First-principles data

wurtzite indium(III) antimonide(11-20) slab, 7.0 Å thick film by PBE -> surface formation energy 0.32 J/m^2
Hf4AgZnAl6 (C2/m, monoclinic) by revTPSS (remark: doubtful: it includes the strain energy of another functional's geometry) -> E_f -0.42 eV/atom
ordered Ga0.75Al0.25Sb (Cm, monoclinic), neutral aluminum antisite on the gallium site (Al_{Ga}) (site 4 of 4), supercell size: 32 atoms, reference: pure elements by PET-MAD-S 1.6 (machine-learned potential) -> formation energy E_f -0.05 eV
zincblende gallium(III) arsenide (F-43m, cubic) by r2SCAN -> theoretical band gap 0.95 eV [experimental value: band gap 1.43 eV (bulk)]